Relaxed structures from a DFT study of these cases:
- a 2-atom Sb cluster on TiN(111), with a full layer of F in the places of the next N
- a single Sb adatom on TiN(111), with a full layer of F in the places of the next N
- a 3-atom Sb cluster on TiN(111), with a full layer of F in the places of the next N
- a 4-atom Sb cluster on TiN(111), with a full layer of F in the places of the next N
- a 5-atom Sb cluster on TiN(111), with a full layer of F in the places of the next N
- a 6-atom Sb cluster on TiN(111), with a full layer of F in the places of the next N

They can include metastable forms and reference structures, such as a clean host or a free molecule. Learned potentials proposed many of the starting structures, and made any amorphous part.

A slab (F12N36O12Sb4Ti48), relaxed in r2SCAN+rVV10 with the first 48 atoms held:
112
Lattice="10.3475 0 0 -5.1737 8.9612 0 0 0 27.9" pbc="T T F"
O 1.725 0 2
O 6.898 0 2
O -0.862 1.494 2
O 4.311 1.494 2
O 1.725 2.987 2
O 6.898 2.987 2
O -0.862 4.481 2
O 4.311 4.481 2
O -3.449 5.974 2
O 1.725 5.974 2
O -0.862 7.468 2
O 4.311 7.468 2
Ti 3.449 0 2.95
Ti 8.623 0 2.95
Ti 0.862 1.494 2.95
Ti 6.036 1.494 2.95
Ti -1.725 2.987 2.95
Ti 3.449 2.987 2.95
Ti 0.862 4.481 2.95
Ti 6.036 4.481 2.95
Ti -1.725 5.974 2.95
Ti 3.449 5.974 2.95
Ti -4.312 7.468 2.95
Ti 0.862 7.468 2.95
N 0 0 4.17
N 5.174 0 4.17
N 2.587 1.494 4.17
N 7.761 1.494 4.17
N 0 2.987 4.17
N 5.174 2.987 4.17
N -2.587 4.481 4.17
N 2.587 4.481 4.17
N 0 5.974 4.17
N 5.174 5.974 4.17
N -2.587 7.468 4.17
N 2.587 7.468 4.17
Ti 1.725 0 5.389
Ti 6.898 0 5.389
Ti -0.862 1.494 5.389
Ti 4.311 1.494 5.389
Ti 1.725 2.987 5.389
Ti 6.898 2.987 5.389
Ti -0.862 4.481 5.389
Ti 4.311 4.481 5.389
Ti -3.449 5.974 5.389
Ti 1.725 5.974 5.389
Ti -0.862 7.468 5.389
Ti 4.311 7.468 5.389
N 3.449 0 6.623
N 8.622 0 6.625
N 0.862 1.494 6.625
N 6.036 1.493 6.624
N -1.724 2.987 6.623
N 3.449 2.987 6.626
N 0.863 4.48 6.624
N 6.036 4.482 6.625
N -1.725 5.974 6.625
N 3.45 5.974 6.623
N -4.311 7.467 6.624
N 0.862 7.468 6.625
Ti 5.172 0.001 7.873
Ti 2.588 1.491 7.874
Ti 7.761 1.496 7.874
Ti -0.003 2.988 7.873
Ti 5.175 2.986 7.873
Ti -2.586 4.478 7.875
Ti 2.587 4.483 7.875
Ti 0.001 5.973 7.874
Ti 5.172 5.975 7.875
Ti -2.587 7.47 7.872
Ti 2.589 7.465 7.873
Ti -5.173 8.96 7.874
N 1.723 -0.001 9.075
N 6.897 0.001 9.088
N -0.864 1.496 9.083
N 4.311 1.491 9.078
N 1.724 2.987 9.089
N 6.901 2.988 9.076
N -0.862 4.479 9.079
N 4.311 4.482 9.083
N -3.45 5.975 9.09
N 1.727 5.971 9.075
N -0.863 7.47 9.082
N 4.312 7.465 9.079
Ti 3.441 0.002 10.165
Ti 0.86 1.484 10.169
Ti 6.033 1.507 10.168
Ti -1.727 2.992 10.17
Ti 3.459 2.984 10.17
Ti 0.858 4.489 10.17
Ti 6.036 4.47 10.171
Ti -1.717 5.972 10.17
Ti 3.446 5.977 10.17
Ti -4.315 7.477 10.17
Ti 0.865 7.454 10.166
Ti 3.457 8.957 10.168
F 10.345 0.001 11.433
F 2.583 1.497 11.422
F 7.762 1.492 11.416
F 0.002 2.986 11.415
F 5.172 2.986 11.435
F -2.588 4.484 11.423
F 2.587 4.477 11.416
F -0.001 5.976 11.432
F 5.176 5.973 11.414
F -2.587 7.466 11.419
F 2.587 7.468 11.424
F 0.001 8.957 11.39
Sb 6.8 0.081 14.612
Sb 4.029 0.625 14.631
Sb 5.769 2.103 16.292
Sb 0.067 8.352 16.862

A slab (F12N36O12Sb4Ti48), relaxed in RPBE with the first 48 atoms held:
112
Lattice="10.3475 0 0 -5.1737 8.9612 0 0 0 27.9" pbc="T T F"
O 1.725 0 2
O 6.898 0 2
O -0.862 1.494 2
O 4.311 1.494 2
O 1.725 2.987 2
O 6.898 2.987 2
O -0.862 4.481 2
O 4.311 4.481 2
O -3.449 5.974 2
O 1.725 5.974 2
O -0.862 7.468 2
O 4.311 7.468 2
Ti 3.449 0 2.95
Ti 8.623 0 2.95
Ti 0.862 1.494 2.95
Ti 6.036 1.494 2.95
Ti -1.725 2.987 2.95
Ti 3.449 2.987 2.95
Ti 0.862 4.481 2.95
Ti 6.036 4.481 2.95
Ti -1.725 5.974 2.95
Ti 3.449 5.974 2.95
Ti -4.312 7.468 2.95
Ti 0.862 7.468 2.95
N 0 0 4.17
N 5.174 0 4.17
N 2.587 1.494 4.17
N 7.761 1.494 4.17
N 0 2.987 4.17
N 5.174 2.987 4.17
N -2.587 4.481 4.17
N 2.587 4.481 4.17
N 0 5.974 4.17
N 5.174 5.974 4.17
N -2.587 7.468 4.17
N 2.587 7.468 4.17
Ti 1.725 0 5.389
Ti 6.898 0 5.389
Ti -0.862 1.494 5.389
Ti 4.311 1.494 5.389
Ti 1.725 2.987 5.389
Ti 6.898 2.987 5.389
Ti -0.862 4.481 5.389
Ti 4.311 4.481 5.389
Ti -3.449 5.974 5.389
Ti 1.725 5.974 5.389
Ti -0.862 7.468 5.389
Ti 4.311 7.468 5.389
N 3.449 0 6.665
N 8.625 0 6.658
N 0.861 1.492 6.658
N 6.035 1.496 6.658
N -1.725 2.987 6.665
N 3.451 2.987 6.658
N 0.861 4.483 6.658
N 6.035 4.479 6.658
N -1.722 5.974 6.658
N 3.449 5.974 6.665
N -4.313 7.47 6.658
N 0.861 7.466 6.658
Ti 0 0.001 7.925
Ti 5.182 -0.001 7.924
Ti 2.583 1.501 7.924
Ti 7.757 1.486 7.924
Ti 0.009 2.987 7.924
Ti 5.174 2.987 7.925
Ti -2.591 4.488 7.924
Ti 2.583 4.474 7.924
Ti 0 5.975 7.925
Ti 5.182 5.974 7.924
Ti -2.591 7.46 7.923
Ti 2.583 7.475 7.924
N 6.898 0 9.126
N 1.725 2.987 9.126
N -3.449 5.974 9.126
N 1.717 0 9.171
N -0.859 1.488 9.171
N 4.315 1.5 9.172
N 6.891 2.987 9.172
N -0.859 4.487 9.171
N 4.315 4.474 9.17
N 1.717 5.974 9.171
N -0.858 7.462 9.17
N 4.315 7.474 9.171
Ti 3.449 0 10.269
Ti 8.586 0.001 10.272
Ti 0.88 1.526 10.272
Ti 6.054 1.462 10.271
Ti -1.724 2.986 10.269
Ti 3.412 2.988 10.272
Ti 0.881 4.449 10.272
Ti 6.053 4.513 10.272
Ti -1.761 5.975 10.271
Ti 3.45 5.974 10.27
Ti -4.293 7.436 10.272
Ti 0.881 7.5 10.272
F 0 0 11.533
F 5.174 2.987 11.533
F 0 5.974 11.533
F 5.164 0 11.591
F 2.592 1.485 11.59
F 7.765 1.502 11.591
F -0.009 2.987 11.591
F -2.582 4.473 11.587
F 2.592 4.489 11.592
F 5.163 5.975 11.591
F -2.582 7.476 11.591
F 2.592 7.46 11.59
Sb -1.559 6.078 15.737
Sb 6.701 2.838 15.754
Sb 6.124 5.506 16.416
Sb -0.989 3.421 16.45

A slab (F12N36O12Sb4Ti48), relaxed in PBEsol with the first 48 atoms held:
112
Lattice="10.3475 0 0 -5.1737 8.9612 0 0 0 27.9" pbc="T T F"
O 1.725 0 2
O 6.898 0 2
O -0.862 1.494 2
O 4.311 1.494 2
O 1.725 2.987 2
O 6.898 2.987 2
O -0.862 4.481 2
O 4.311 4.481 2
O -3.449 5.974 2
O 1.725 5.974 2
O -0.862 7.468 2
O 4.311 7.468 2
Ti 3.449 0 2.95
Ti 8.623 0 2.95
Ti 0.862 1.494 2.95
Ti 6.036 1.494 2.95
Ti -1.725 2.987 2.95
Ti 3.449 2.987 2.95
Ti 0.862 4.481 2.95
Ti 6.036 4.481 2.95
Ti -1.725 5.974 2.95
Ti 3.449 5.974 2.95
Ti -4.312 7.468 2.95
Ti 0.862 7.468 2.95
N 0 0 4.17
N 5.174 0 4.17
N 2.587 1.494 4.17
N 7.761 1.494 4.17
N 0 2.987 4.17
N 5.174 2.987 4.17
N -2.587 4.481 4.17
N 2.587 4.481 4.17
N 0 5.974 4.17
N 5.174 5.974 4.17
N -2.587 7.468 4.17
N 2.587 7.468 4.17
Ti 1.725 0 5.389
Ti 6.898 0 5.389
Ti -0.862 1.494 5.389
Ti 4.311 1.494 5.389
Ti 1.725 2.987 5.389
Ti 6.898 2.987 5.389
Ti -0.862 4.481 5.389
Ti 4.311 4.481 5.389
Ti -3.449 5.974 5.389
Ti 1.725 5.974 5.389
Ti -0.862 7.468 5.389
Ti 4.311 7.468 5.389
N 3.449 0 6.616
N 8.624 0 6.611
N 0.862 1.492 6.612
N 6.035 1.495 6.612
N -1.725 2.987 6.616
N 3.451 2.987 6.612
N 0.862 4.482 6.612
N 6.035 4.479 6.612
N -1.723 5.974 6.612
N 3.449 5.974 6.616
N -4.312 7.469 6.612
N 0.861 7.466 6.612
Ti 0 0 7.85
Ti 5.18 0 7.85
Ti 2.584 1.499 7.85
Ti 7.758 1.488 7.85
Ti 0.006 2.987 7.85
Ti 5.174 2.987 7.849
Ti 2.584 4.475 7.85
Ti 0 5.974 7.85
Ti 5.181 5.974 7.85
Ti -2.59 7.462 7.85
Ti 2.583 7.474 7.85
Ti -2.59 4.486 7.851
N 6.898 0 9.031
N 1.725 2.987 9.031
N -3.449 5.974 9.031
N 1.72 0 9.058
N -0.86 1.49 9.057
N 4.314 1.498 9.057
N 6.894 2.987 9.059
N -0.86 4.485 9.058
N 4.314 4.477 9.057
N 1.72 5.974 9.058
N -0.86 7.463 9.057
N 4.314 7.472 9.057
Ti 3.45 0 10.124
Ti 8.6 0 10.126
Ti 0.874 1.514 10.126
Ti 6.048 1.473 10.127
Ti -1.724 2.986 10.125
Ti 3.425 2.988 10.126
Ti 0.874 4.46 10.127
Ti 6.047 4.502 10.128
Ti -1.748 5.975 10.127
Ti 3.45 5.974 10.124
Ti -4.3 7.447 10.127
Ti 0.874 7.489 10.126
F 0 0 11.354
F 5.169 0 11.388
F 2.589 1.49 11.387
F 7.763 1.496 11.388
F -0.003 2.986 11.387
F 5.173 2.986 11.355
F -2.585 4.477 11.386
F 2.589 4.485 11.388
F 0.001 5.975 11.355
F 5.168 5.975 11.387
F -2.585 7.473 11.388
F 2.589 7.464 11.387
Sb 6.726 2.86 14.87
Sb -1.594 6.031 14.869
Sb -1.029 3.436 15.6
Sb 6.149 5.463 15.562

A slab (F12N36O12Sb4Ti48), relaxed in RPBE with the first 48 atoms held:
112
Lattice="10.3475 0 0 -5.1737 8.9612 0 0 0 27.9" pbc="T T F"
O 1.725 0 2
O 6.898 0 2
O -0.862 1.494 2
O 4.311 1.494 2
O 1.725 2.987 2
O 6.898 2.987 2
O -0.862 4.481 2
O 4.311 4.481 2
O -3.449 5.974 2
O 1.725 5.974 2
O -0.862 7.468 2
O 4.311 7.468 2
Ti 3.449 0 2.95
Ti 8.623 0 2.95
Ti 0.862 1.494 2.95
Ti 6.036 1.494 2.95
Ti -1.725 2.987 2.95
Ti 3.449 2.987 2.95
Ti 0.862 4.481 2.95
Ti 6.036 4.481 2.95
Ti -1.725 5.974 2.95
Ti 3.449 5.974 2.95
Ti -4.312 7.468 2.95
Ti 0.862 7.468 2.95
N 0 0 4.17
N 5.174 0 4.17
N 2.587 1.494 4.17
N 7.761 1.494 4.17
N 0 2.987 4.17
N 5.174 2.987 4.17
N -2.587 4.481 4.17
N 2.587 4.481 4.17
N 0 5.974 4.17
N 5.174 5.974 4.17
N -2.587 7.468 4.17
N 2.587 7.468 4.17
Ti 1.725 0 5.389
Ti 6.898 0 5.389
Ti -0.862 1.494 5.389
Ti 4.311 1.494 5.389
Ti 1.725 2.987 5.389
Ti 6.898 2.987 5.389
Ti -0.862 4.481 5.389
Ti 4.311 4.481 5.389
Ti -3.449 5.974 5.389
Ti 1.725 5.974 5.389
Ti -0.862 7.468 5.389
Ti 4.311 7.468 5.389
N 3.449 0 6.665
N 8.625 0 6.658
N 0.861 1.492 6.658
N 6.035 1.496 6.658
N -1.724 2.987 6.665
N 3.451 2.987 6.658
N 0.861 4.483 6.658
N 6.035 4.479 6.658
N -1.723 5.974 6.658
N 3.449 5.974 6.665
N -4.312 7.47 6.658
N 0.862 7.466 6.658
Ti 0 0.001 7.925
Ti 5.181 0 7.923
Ti 2.583 1.501 7.923
Ti 7.757 1.486 7.922
Ti 0.008 2.987 7.924
Ti 5.173 2.988 7.925
Ti -2.591 4.488 7.924
Ti 2.583 4.474 7.924
Ti 0 5.975 7.923
Ti 5.182 5.974 7.922
Ti -2.591 7.46 7.924
Ti 2.583 7.476 7.924
N 6.898 0 9.128
N 1.725 2.987 9.128
N -3.449 5.974 9.128
N 1.718 0 9.171
N -0.859 1.488 9.169
N 4.315 1.5 9.171
N 6.891 2.988 9.171
N -0.859 4.487 9.171
N 4.315 4.475 9.169
N 1.718 5.975 9.171
N -0.859 7.462 9.169
N 4.315 7.474 9.171
Ti 8.588 0.002 10.272
Ti 0.879 1.524 10.272
Ti 6.055 1.463 10.271
Ti -1.723 2.985 10.269
Ti 3.414 2.989 10.271
Ti 0.879 4.45 10.272
Ti 6.052 4.513 10.271
Ti -1.758 5.976 10.271
Ti 3.451 5.973 10.269
Ti -4.295 7.437 10.272
Ti 0.878 7.498 10.272
Ti -1.724 8.96 10.269
F 0 0 11.534
F 5.174 2.987 11.532
F 0 5.974 11.535
F 5.163 0 11.59
F 2.592 1.484 11.588
F 7.766 1.503 11.591
F -0.01 2.988 11.59
F -2.581 4.472 11.587
F 2.591 4.49 11.59
F 5.163 5.975 11.591
F -2.582 7.476 11.59
F 2.592 7.46 11.587
Sb 4.355 1.551 15.692
Sb 6.824 3.001 15.691
Sb 4.334 4.414 15.692
Sb 5.172 2.989 18.03

A slab (F12N36O12Sb4Ti48), relaxed in PBEsol with the first 48 atoms held:
112
Lattice="10.3475 0 0 -5.1737 8.9612 0 0 0 27.9" pbc="T T F"
O 1.725 0 2
O 6.898 0 2
O -0.862 1.494 2
O 4.311 1.494 2
O 1.725 2.987 2
O 6.898 2.987 2
O -0.862 4.481 2
O 4.311 4.481 2
O -3.449 5.974 2
O 1.725 5.974 2
O -0.862 7.468 2
O 4.311 7.468 2
Ti 3.449 0 2.95
Ti 8.623 0 2.95
Ti 0.862 1.494 2.95
Ti 6.036 1.494 2.95
Ti -1.725 2.987 2.95
Ti 3.449 2.987 2.95
Ti 0.862 4.481 2.95
Ti 6.036 4.481 2.95
Ti -1.725 5.974 2.95
Ti 3.449 5.974 2.95
Ti -4.312 7.468 2.95
Ti 0.862 7.468 2.95
N 0 0 4.17
N 5.174 0 4.17
N 2.587 1.494 4.17
N 7.761 1.494 4.17
N 0 2.987 4.17
N 5.174 2.987 4.17
N -2.587 4.481 4.17
N 2.587 4.481 4.17
N 0 5.974 4.17
N 5.174 5.974 4.17
N -2.587 7.468 4.17
N 2.587 7.468 4.17
Ti 1.725 0 5.389
Ti 6.898 0 5.389
Ti -0.862 1.494 5.389
Ti 4.311 1.494 5.389
Ti 1.725 2.987 5.389
Ti 6.898 2.987 5.389
Ti -0.862 4.481 5.389
Ti 4.311 4.481 5.389
Ti -3.449 5.974 5.389
Ti 1.725 5.974 5.389
Ti -0.862 7.468 5.389
Ti 4.311 7.468 5.389
N 3.449 0 6.616
N 8.624 0 6.611
N 0.862 1.492 6.611
N 6.035 1.495 6.612
N -1.725 2.987 6.616
N 3.451 2.987 6.612
N 0.862 4.482 6.612
N 6.035 4.479 6.612
N -1.723 5.974 6.611
N 3.449 5.974 6.616
N -4.312 7.469 6.612
N 0.862 7.467 6.612
Ti 0 0 7.85
Ti 5.18 0 7.85
Ti 2.584 1.499 7.85
Ti 7.758 1.488 7.849
Ti -2.59 4.486 7.85
Ti 0 5.975 7.849
Ti 5.18 5.974 7.849
Ti 0.006 2.987 7.85
Ti 5.173 2.987 7.85
Ti 2.584 4.475 7.85
Ti -2.59 7.462 7.85
Ti 2.583 7.474 7.851
N 6.898 0 9.032
N 1.725 2.987 9.032
N -3.449 5.974 9.032
N 1.72 0 9.057
N -0.86 1.49 9.056
N 4.314 1.498 9.058
N 6.894 2.987 9.058
N -0.86 4.485 9.057
N 4.314 4.476 9.057
N 1.72 5.974 9.057
N -0.86 7.464 9.056
N 4.313 7.472 9.057
Ti 3.45 -0.001 10.124
Ti 8.601 0.002 10.126
Ti 0.873 1.513 10.126
Ti 6.048 1.474 10.128
Ti -1.724 2.986 10.124
Ti 3.426 2.988 10.128
Ti 0.874 4.462 10.126
Ti 6.046 4.501 10.128
Ti -1.747 5.975 10.126
Ti 3.45 5.974 10.124
Ti -4.301 7.448 10.126
Ti 0.872 7.488 10.126
F 0 0 11.355
F 2.589 1.488 11.387
F 7.764 1.498 11.388
F -0.005 2.987 11.387
F 5.174 2.987 11.353
F -2.583 4.476 11.387
F 2.589 4.487 11.388
F 0 5.974 11.356
F 5.168 5.976 11.389
F -2.585 7.472 11.387
F 2.589 7.464 11.386
F -0.006 8.96 11.388
Sb 4.369 1.573 15.004
Sb 6.801 2.999 15.004
Sb 4.35 4.392 15.004
Sb 5.174 2.988 17.306

A slab (F12N36O12Sb5Ti48, net moment 0.6 μB), relaxed in r2SCAN+rVV10 with the first 48 atoms held:
113
Lattice="10.3475 0 0 -5.1737 8.9612 0 0 0 27.9" pbc="T T F"
O 1.725 0 2
O 6.898 0 2
O -0.862 1.494 2
O 4.311 1.494 2
O 1.725 2.987 2
O 6.898 2.987 2
O -0.862 4.481 2
O 4.311 4.481 2
O -3.449 5.974 2
O 1.725 5.974 2
O -0.862 7.468 2
O 4.311 7.468 2
Ti 3.449 0 2.95
Ti 8.623 0 2.95
Ti 0.862 1.494 2.95
Ti 6.036 1.494 2.95
Ti -1.725 2.987 2.95
Ti 3.449 2.987 2.95
Ti 0.862 4.481 2.95
Ti 6.036 4.481 2.95
Ti -1.725 5.974 2.95
Ti 3.449 5.974 2.95
Ti -4.312 7.468 2.95
Ti 0.862 7.468 2.95
N 0 0 4.17
N 5.174 0 4.17
N 2.587 1.494 4.17
N 7.761 1.494 4.17
N 0 2.987 4.17
N 5.174 2.987 4.17
N -2.587 4.481 4.17
N 2.587 4.481 4.17
N 0 5.974 4.17
N 5.174 5.974 4.17
N -2.587 7.468 4.17
N 2.587 7.468 4.17
Ti 1.725 0 5.389
Ti 6.898 0 5.389
Ti -0.862 1.494 5.389
Ti 4.311 1.494 5.389
Ti 1.725 2.987 5.389
Ti 6.898 2.987 5.389
Ti -0.862 4.481 5.389
Ti 4.311 4.481 5.389
Ti -3.449 5.974 5.389
Ti 1.725 5.974 5.389
Ti -0.862 7.468 5.389
Ti 4.311 7.468 5.389
N 3.449 0 6.624
N 8.622 0.001 6.624
N 0.862 1.494 6.624
N 6.036 1.494 6.624
N -1.724 2.987 6.624
N 3.449 2.988 6.624
N 0.862 4.481 6.624
N 6.036 4.481 6.625
N -1.724 5.974 6.625
N 3.45 5.974 6.624
N -4.311 7.467 6.623
N 0.862 7.468 6.625
Ti 0 -0.001 7.87
Ti 5.173 0.002 7.871
Ti 2.588 1.493 7.874
Ti 7.76 1.494 7.875
Ti -0.001 2.989 7.875
Ti 5.174 2.986 7.875
Ti -2.586 4.48 7.873
Ti 2.586 4.482 7.871
Ti 0 5.973 7.875
Ti 5.173 5.975 7.875
Ti -2.587 7.468 7.874
Ti 2.588 7.467 7.874
N 6.9 0.003 9.082
N -0.863 1.494 9.083
N 4.311 1.495 9.077
N 1.722 2.988 9.082
N 6.898 2.986 9.081
N -0.861 4.481 9.08
N 4.31 4.481 9.084
N -3.449 5.975 9.084
N 1.725 5.975 9.079
N -0.863 7.469 9.084
N 4.312 7.465 9.076
N -3.447 8.959 9.078
Ti 3.451 0.006 10.172
Ti 0.864 1.486 10.17
Ti 6.029 1.494 10.172
Ti -1.726 2.993 10.172
Ti 3.447 2.985 10.171
Ti 0.863 4.486 10.172
Ti 6.039 4.478 10.174
Ti -1.722 5.969 10.174
Ti 3.446 5.977 10.172
Ti 0.864 7.47 10.171
Ti 6.031 7.474 10.169
Ti 3.456 8.954 10.17
F 2.585 1.495 11.414
F 7.761 1.485 11.393
F 0.009 2.982 11.394
F 5.162 2.986 11.403
F -2.587 4.479 11.407
F 2.59 4.48 11.408
F 0.007 5.985 11.405
F 5.172 5.981 11.402
F -2.592 7.474 11.398
F 2.586 7.47 11.414
F -5.172 8.959 11.414
F 0 8.958 11.41
Sb 9.215 1.953 14.645
Sb 5.928 4.783 14.717
Sb -2.037 6.17 14.685
Sb 6.493 2.171 14.763
Sb -0.007 4.417 14.794

A slab (F12N36O12Sb5Ti48, net moment 1 μB), relaxed in r2SCAN+rVV10 with the first 48 atoms held:
113
Lattice="10.3475 0 0 -5.1737 8.9612 0 0 0 27.9" pbc="T T F"
O 1.725 0 2
O 6.898 0 2
O -0.862 1.494 2
O 4.311 1.494 2
O 1.725 2.987 2
O 6.898 2.987 2
O -0.862 4.481 2
O 4.311 4.481 2
O -3.449 5.974 2
O 1.725 5.974 2
O -0.862 7.468 2
O 4.311 7.468 2
Ti 3.449 0 2.95
Ti 8.623 0 2.95
Ti 0.862 1.494 2.95
Ti 6.036 1.494 2.95
Ti -1.725 2.987 2.95
Ti 3.449 2.987 2.95
Ti 0.862 4.481 2.95
Ti 6.036 4.481 2.95
Ti -1.725 5.974 2.95
Ti 3.449 5.974 2.95
Ti -4.312 7.468 2.95
Ti 0.862 7.468 2.95
N 0 0 4.17
N 5.174 0 4.17
N 2.587 1.494 4.17
N 7.761 1.494 4.17
N 0 2.987 4.17
N 5.174 2.987 4.17
N -2.587 4.481 4.17
N 2.587 4.481 4.17
N 0 5.974 4.17
N 5.174 5.974 4.17
N -2.587 7.468 4.17
N 2.587 7.468 4.17
Ti 1.725 0 5.389
Ti 6.898 0 5.389
Ti -0.862 1.494 5.389
Ti 4.311 1.494 5.389
Ti 1.725 2.987 5.389
Ti 6.898 2.987 5.389
Ti -0.862 4.481 5.389
Ti 4.311 4.481 5.389
Ti -3.449 5.974 5.389
Ti 1.725 5.974 5.389
Ti -0.862 7.468 5.389
Ti 4.311 7.468 5.389
N 8.622 0.001 6.624
N 0.863 1.494 6.628
N 6.038 1.493 6.624
N 3.448 2.989 6.624
N 8.622 2.986 6.622
N 0.864 4.481 6.624
N 6.036 4.481 6.629
N -1.726 5.976 6.624
N 3.449 5.973 6.623
N -4.31 7.467 6.624
N 0.863 7.468 6.629
N -1.725 8.96 6.622
Ti 5.169 0.006 7.873
Ti 2.594 1.492 7.874
Ti 7.762 1.496 7.872
Ti -0.005 2.992 7.872
Ti 5.171 2.982 7.873
Ti -2.58 4.479 7.874
Ti 2.588 4.483 7.874
Ti -0.003 5.969 7.874
Ti 5.169 5.979 7.876
Ti -2.586 7.469 7.872
Ti 2.594 7.466 7.875
Ti 5.171 8.956 7.874
N 6.901 0.005 9.093
N 4.313 1.493 9.058
N 9.481 1.495 9.085
N 1.727 2.992 9.092
N 6.903 2.982 9.087
N -0.864 4.479 9.06
N 4.305 4.482 9.089
N -3.447 5.979 9.094
N 1.728 5.97 9.089
N -0.869 7.47 9.086
N 4.31 7.466 9.062
N -3.444 8.957 9.087
Ti 3.463 0.023 10.169
Ti 0.859 1.489 10.17
Ti 6.01 1.5 10.172
Ti -1.711 3.005 10.17
Ti 3.468 2.964 10.169
Ti 0.834 4.485 10.171
Ti 6.033 4.473 10.168
Ti -1.705 5.955 10.168
Ti 3.459 5.995 10.176
Ti 0.857 7.463 10.169
Ti 6.009 7.476 10.171
Ti 3.468 8.944 10.17
F 0.002 0.008 11.441
F 2.58 1.495 11.43
F 7.761 1.494 11.393
F 0.004 2.981 11.43
F 5.175 2.993 11.442
F 2.581 4.463 11.385
F 7.757 4.476 11.425
F 0.001 5.981 11.439
F 5.188 5.969 11.422
F -2.583 7.473 11.388
F 2.574 7.487 11.424
F 0.004 8.956 11.429
Sb -3.023 6.042 14.434
Sb 3.216 5.908 14.466
Sb 5.316 4.091 15.044
Sb 5.194 7.835 15.111
Sb 6.249 5.961 17.02

A slab (F12N36O12Sb5Ti48, net moment 1 μB), relaxed in r2SCAN+rVV10 with the first 48 atoms held:
113
Lattice="10.3475 0 0 -5.1737 8.9612 0 0 0 27.9" pbc="T T F"
O 1.725 0 2
O 6.898 0 2
O -0.862 1.494 2
O 4.311 1.494 2
O 1.725 2.987 2
O 6.898 2.987 2
O -0.862 4.481 2
O 4.311 4.481 2
O -3.449 5.974 2
O 1.725 5.974 2
O -0.862 7.468 2
O 4.311 7.468 2
Ti 3.449 0 2.95
Ti 8.623 0 2.95
Ti 0.862 1.494 2.95
Ti 6.036 1.494 2.95
Ti -1.725 2.987 2.95
Ti 3.449 2.987 2.95
Ti 0.862 4.481 2.95
Ti 6.036 4.481 2.95
Ti -1.725 5.974 2.95
Ti 3.449 5.974 2.95
Ti -4.312 7.468 2.95
Ti 0.862 7.468 2.95
N 0 0 4.17
N 5.174 0 4.17
N 2.587 1.494 4.17
N 7.761 1.494 4.17
N 0 2.987 4.17
N 5.174 2.987 4.17
N -2.587 4.481 4.17
N 2.587 4.481 4.17
N 0 5.974 4.17
N 5.174 5.974 4.17
N -2.587 7.468 4.17
N 2.587 7.468 4.17
Ti 1.725 0 5.389
Ti 6.898 0 5.389
Ti -0.862 1.494 5.389
Ti 4.311 1.494 5.389
Ti 1.725 2.987 5.389
Ti 6.898 2.987 5.389
Ti -0.862 4.481 5.389
Ti 4.311 4.481 5.389
Ti -3.449 5.974 5.389
Ti 1.725 5.974 5.389
Ti -0.862 7.468 5.389
Ti 4.311 7.468 5.389
N 3.45 0 6.624
N 8.623 0 6.625
N 0.862 1.494 6.624
N 6.036 1.493 6.625
N -1.724 2.987 6.624
N 3.449 2.987 6.625
N 0.863 4.481 6.624
N 6.036 4.481 6.624
N -1.725 5.974 6.625
N 3.449 5.975 6.624
N -4.312 7.468 6.624
N 0.862 7.469 6.624
Ti 0.001 0 7.875
Ti 5.174 0 7.876
Ti 2.586 1.493 7.873
Ti 7.761 1.494 7.874
Ti 0 2.987 7.873
Ti 5.174 2.988 7.873
Ti -2.587 4.48 7.875
Ti 2.587 4.481 7.875
Ti 0.001 5.975 7.873
Ti 5.173 5.974 7.872
Ti -2.587 7.469 7.873
Ti 2.586 7.467 7.874
N 1.723 -0.001 9.078
N 6.897 0 9.085
N -0.861 1.494 9.081
N 4.311 1.493 9.083
N 1.724 2.987 9.084
N 6.898 2.988 9.079
N -0.862 4.482 9.082
N 4.311 4.479 9.079
N -3.449 5.973 9.083
N 1.726 5.976 9.079
N -0.861 7.47 9.081
N 4.311 7.467 9.083
Ti 8.624 0.002 10.169
Ti 0.864 1.489 10.169
Ti 6.037 1.499 10.17
Ti 3.451 2.987 10.17
Ti 8.622 2.986 10.165
Ti 0.865 4.487 10.168
Ti 6.032 4.478 10.169
Ti -1.721 5.979 10.168
Ti 3.45 5.97 10.168
Ti -4.31 7.469 10.169
Ti 0.862 7.463 10.172
Ti -1.731 8.96 10.168
F 5.162 0.004 11.411
F 2.587 1.495 11.422
F 7.763 1.499 11.416
F 0.009 2.989 11.413
F 5.172 2.987 11.428
F -2.59 4.487 11.414
F 2.586 4.479 11.422
F -0.002 5.971 11.426
F 5.174 5.975 11.42
F -2.588 7.466 11.423
F 2.597 7.46 11.415
F 5.173 8.958 11.425
Sb -1.455 3.443 14.452
Sb 1.712 8.824 14.509
Sb 9.563 0.699 14.937
Sb 6.314 2.524 15.303
Sb 8.603 2.411 17.039
